Computed values

| compound | symmetry | system | method | result |
|---|---|---|---|---|
| high quartz (silica) | - | under uniaxial strain of -2.25% in the [0001] direction | DFT (LDA) | ΔE vs. the undeformed cell 1.792 meV atom⁻¹; uniaxial stress (tension positive) -1.807 GPa |
| orthorhombic PbSSnTe | Pmm2 | under biaxial strain of +1% in the (001) plane, other dimensions fixed | DFT (LDA) | ΔE vs. the undeformed cell 1.995 meV atom⁻¹; mean biaxial stress (tension positive) 1.117 GPa |
| orthorhombic Al2InLa2Sb | Imm2 | biaxial ε∥ = -3%, (001) plane | DFT-PBEsol | ΔE vs. the undeformed cell 16.55 meV atom⁻¹; mean biaxial stress (tension positive) -3.418 GPa |
| ScPb2TaO6 | Pmm2 | +2% uniaxial strain along [001], other dimensions held | DFT-PBE | ΔE vs. the undeformed cell 0.913 meV atom⁻¹; uniaxial stress (tension positive) 1.321 GPa |
| tetragonal Ba2Te4Zr | I4/mmm | under biaxial strain of -2.4% in the (001) plane, other dimensions fixed | DFT-PBE | ΔE vs. the undeformed cell 13.46 meV atom⁻¹; mean biaxial stress (tension positive) -2.412 GPa |
| rhombohedral BiFeMnO6Sr | R3 | under uniaxial strain of -3% in the [0001] direction | PET-OMat-S (machine-learned potential) | ΔE vs. the undeformed cell 6.893 meV atom⁻¹; uniaxial stress (tension positive) -6.135 GPa |
| monoclinic N6Nb3Ta2Zr | Cm | under uniaxial strain of +1.5% in the [001] direction | PET-MAD-S 1.6 (machine-learned potential) | ΔE vs. the undeformed cell 3.156 meV atom⁻¹; uniaxial stress (tension positive) 6.160 GPa |
| orthorhombic HfO4Sn | Cmmm | under uniaxial strain of +1% in the [100] direction | PET-MAD-S 1.6 (machine-learned potential) | ΔE vs. the undeformed cell 1.286 meV atom⁻¹; uniaxial stress (tension positive) 3.364 GPa |